DFT results

Si(111) covered by 1 ML Cl (one per top Si atom), etch step (*Si)3SiCl + Cl2(g) → (*Si)2SiCl2 + *SiCl (Cl2 breaking the Si-Si back bond), surface area of 1.15 nm² per cell by HSE06-D3(BJ)//r²SCAN+rVV10 (remark: not checked against measurements) => adsorption energy before reaction (negative if bound) -0.18 eV
low-quartz SiO$_{2}$ (0001) surface covered with geminal silanols at 9.7 OH groups per nm², etch step (*O)2SiF(OH) + HCl(g) → (*O)2SiClF + H2O(g) (HCl replacing OH), simulation cell of 1.44 nm² by rev-vdW-DF2//r²SCAN+rVV10 (remark: not checked against measurements) => reactant adsorption energy (negative if bound) -0.29 eV, ΣE(isolated products) − ΣE(isolated reactants) 0.63 eV, reaction energy before product desorption (relative to isolated reactants) 0.17 eV, desorption energy E$_{des}$ of the volatile product 0.46 eV